First-principles data

compound  space group  theory  average volume per atom [Å³/atom]
ScInO3  R3c  GGA-PBEsol  12.1